Within HSE06 (relaxed in HSE06), substitutional Cl at the O site in low-density amorphous InGaZnO4 (ρ = 5.53 g/cm³) (O site with d(O–Ga) = 1.87 Å and d(O–In) = 2.11, 2.24, 2.42 Å in the defect-free cell) (remark: a learned potential made the glass; not checked against measurements; one site in one model; includes a lasting rearrangement of the glass) is found to have a transition level below conduction band (+1/-1) of -0.48 eV.